Task: estimate the PBEsol result for the neutral point defect V_{Y} in intermetallic Y2AgGa9 (space group #123) (relative to the pure elements, supercell of 24 atoms).
Answer: formation enthalpy 2.8 eV

Task: estimate the HSE06 result for the (001) surface of CaNi4Si6 (space group I-42m) (12.6 Å film).
Answer: theoretical E_gap 0.0 eV

Q: What does HSE06 give for the neutral point defect V_{Os} in intermetallic OsGa2 (space group #70) (periodic cell with 36 atoms)?
A: The theoretical occupied-unoccupied gap is 0.079 eV.

Q: What does r²SCAN+SOC give for a (001)-oriented surface of Ba2Ag2S2Se (space group #12) (5.9-Å-thick slab)?
A: The EA is 2.4 eV.

Q: What does HISS give for a (11-20)-oriented surface of intermetallic Au3Ag3In2 (space group #156) (7.4-Å-thick slab) (remark: doubtful: it includes the strain energy of another functional's geometry)?
A: The surface energy γ is 0.6 J m⁻².

Q: What does HSE06 give for MgAsTe2Br (space group #12)?
A: The atomic volume is 31 Å3/atom.

Task: estimate the HSE06 result for the neutral point defect V_{Pd} in intermetallic PdAu4In (space group #12) (relative to the pure elements, supercell of 36 atoms) (remark: doubtful: it includes the strain energy of another functional's geometry).
Answer: formation enthalpy 1.1 eV

Q: What does HSE06 give for a (001)-oriented surface of yttrium cobalt bromide Y6CoBr10 (space group #2) (8.4-Å-thick slab)?
A: The largest local magnetic moment (spin contribution) is 1.071 μ_B.

Task: estimate the PET-OMat-S (machine-learned potential) result for the neutral point defect Ge_{Mg} in magnesium lanthanum germanide MgLa2Ge2 (space group #127) (relative to the pure elements, supercell of 30 atoms).
Answer: formation enthalpy 0.1 eV

Task: estimate the PBEsol result for the vanadium nickel platinum silicide V2NiPt3Si6 (space group #42).
Answer: net magnetic moment μ 0.1 μ_B/atom

Q: What does HISS give for a (100)-oriented surface of calcium aluminum fluoride Ca2AlF8 (space group #12) (8.8-Å-thick slab)?
A: The WF is 9.7 eV.

Task: estimate the TM result for a (001) film of TaSn (about 11 Å thick, with Pb for the outermost Sn).
Answer: WF 4.0 eV

Task: estimate the HSE06+D3(BJ) result for the point defect As_{Se} (site 4 of 4) in tantalum tungsten selenide TaW3Se8 (space group #44) (substitution level 1/16).
Answer: density of states within about 0.4 eV of the Fermi energy 0.191 states/eV per atom

Task: estimate the PBEsol result for the point defect Nb_{Hf} in BaHfS3 (barium hafnium sulfide) (space group #65) (substitution level 1/6) (remark: doubtful).
Answer: M_tot per cell 0.341 μ_B and largest local magnetic moment (spin contribution) 0.126 μ_B

Task: estimate the HSEsol result for a (010)-oriented surface of intermetallic Y3Cu4Zn2 (space group #12) (8.5-Å-thick slab).
Answer: density of states within about 0.2 eV of the Fermi energy 0.523 states/eV per atom

Task: estimate the SG4 result for Pb substituting for Al in IrCuAl2 (space group Fm-3m) (1 in 16) (remark: doubtful).
Answer: substitutional energy 3.2 eV

Task: estimate the r2SCAN result for the neutral point defect V_{Si} in calcium palladium aluminum silicide CaPdAlSi2 (space group #119) (periodic cell with 45 atoms).
Answer: density of states within about 0.4 eV of the Fermi energy 0.238 states/eV per atom

Q: What does HSE06 give for the neutral point defect V_{Si} in CaPd2SiP (space group #107) (periodic cell with 25 atoms)?
A: The density of states within about 0.4 eV of the Fermi energy is 0.330 states/eV per atom.

Q: What does PBEsol give for the rubidium potassium zinc silicide RbKZnSi (space group #38)?
A: The atomic volume is 31 Å3/atom.

Q: What does PBEsol give for Ag6Ga4Al2Se5S7 (space group P1)?
A: The hole effective mass m_h* harmonically averaged over directions is 0.355 m_e and the mixing energy relative to Ag3Ga2AlSe6 and Ag3Ga2AlS6 in the I-4 structure is 6.711 meV atom⁻¹.

Q: What does PBEsol give for the point defect I_{Se} (next to 2 Cu and 3 Sc) in scandium copper selenide ScCuSe2 (space group #10) (substitution level 1/16)?
A: The substitutional energy is 1.0 eV.

Task: estimate the LDA result for a (001)-oriented surface of intermetallic HfPdAu2 (space group #59) (5.0-Å-thick slab).
Answer: WF 5.0 eV

Task: estimate the r2SCAN result for a (100)-oriented surface of intermetallic LaIrAl3 (space group #107) (6.4-Å-thick slab).
Answer: avg. NN distance r_NN 2.599 angstrom, slab thickness between the outermost nuclei 4.519 angstrom and minimum interatomic distance 2.414 angstrom

Q: What does r²SCAN+SOC give for a (100)-oriented surface of intermetallic Rh3In (space group #59) (9.0-Å-thick slab) (remark: doubtful: it includes the strain energy of another functional's geometry)?
A: The surface energy γ is 1.6 J m⁻².